Calculated properties

- thermal ALD of MoSi2 on Si-terminated hexagonal MoSi2(10-11) from MoH2Cp2, then SiH3Cl, doses: 10 Pa for 2 s then 100 Pa for 10 s, with 5 s purges: a mean-field microkinetic model on RPBE//rev-vdW-DF2 (worse than guessing on published processes) (remark: this model missed its lab check; growth from the precursor alone may be false; the model has no sink for the precursor's carbon, so any that stays limits growth; some by-products' volatility is assumed; no growth of MoSi2; that may be false, as this functional puts deposition too far uphill) net Mo GPC at 100 °C 0.00 atoms/nm², net Si GPC at 100 °C 0.00 atoms/nm², net Mo GPC at 200 °C 0.00 atoms/nm², net Si GPC at 200 °C 0.00 atoms/nm², net Mo GPC at 300 °C 0.00 atoms/nm², net Si GPC at 300 °C 0.00 atoms/nm²